Calculated properties

Within r2SCAN-L, tetragonal Ca<sub>3</sub>SrZn<sub>2</sub> (1 0 1) [P4/mmm, no. 123] (14.3 Å film) is found to have a computed energy gap of 0.00 eV. Within LDA, cubic AsFe<sub>3</sub> (1 1 1) [Pm-3m, no. 221] (8.3 Å film) is found to have a computed energy gap of 0.00 eV. MnCoSn4 [I422] was studied in HSE06, where its computed energy gap equals 0.00 eV. Within r2SCAN+SOC, FeN2 [Pnnm] is found to have a computed energy gap of 0.00 eV. orthorhombic FNbO<sub>7</sub>SbTa [Amm2, no. 38] was studied in B3PW91, where its computed energy gap equals 3.46 eV. The (100) surface of Co3Ga2Ge2 [Immm] (9.7 Å film) was studied in optB88-vdW, where its computed energy gap equals 0.00 eV. orthorhombic CoRu<sub>5</sub>Sc<sub>6</sub> (0 0 1) [Immm, no. 71] (6.7 Å film) was studied in r2SCAN, where its computed energy gap equals 0.00 eV. trigonal Pd<sub>3</sub>S<sub>8</sub>V<sub>2</sub> [P-3m1, no. 164] was studied in GW (G0W0@r2SCAN), where its computed energy gap equals 2.13 eV. tetragonal Al<sub>2</sub>BaTe<sub>4</sub> (1 0 1) [P4/nbm, no. 125] (10.5 Å film) was studied in WC (remark: doubtful: the cells may differ in a second way, such as a distortion that only some of them made, so their differences needn't come from the stated change), where its computed energy gap equals 1.76 eV. The (10-10) surface of BaPdAg2In4 [R-3m] (5.4 Å film) was studied in HSE06, where its computed energy gap equals 0.00 eV. hexagonal AlC<sub>2</sub>Mn<sub>4</sub>Sn [P-6m2, no. 187] was studied in HSE06 (remark: not the ground state), where its computed energy gap equals 0.00 eV. A (100) film of BaTiNiAs2 (about 12 Å thick, with Ta for the outermost Ti) was studied in HISS, where its computed energy gap equals 0.00 eV.